Calculations on P_Si in CdBeSi2N4 [I-4] with the study of a defect in HSE06 (with r2SCAN's lattice and size correction) yield a P donor level below the conduction band minimum (HSE06) of 0.42 eV, a defect acceptor ionization energy E_A − E_V calculated with HSE06 of 3.98 eV and a HSE06-calculated depth ΔE of the deepest defect level from the closer of E_c and E_v of 0.42 eV.

Calculations on P_Ge in hafnium germanate [I41/amd] with the study of a defect in HSE06 (on r2SCAN's structures) yield a P donor level below the conduction band minimum (HSE06) of 0.80 eV, a defect acceptor ionization energy E_A − E_V calculated with HSE06 of 5.45 eV and a HSE06-calculated depth ΔE of the deepest defect level from the closer of E_c and E_v of 0.80 eV.